First-principles data

Formula & Space group & Case & Theory & Remark & Highest stable charge [e] & Lowest stable charge [e] \\
\hline
cubic ordered In0.25Al0.75P & P-43m & gold interstitial, ordered alloy & r2SCAN with HSE06 band edges & a lower state may be missing & 1 & -1 \\
zinc-blende ZnS & F-43m & interstitial Na & HSE06 & a lower state may be missing; this method missed its lab check & 1 & 0.00 \\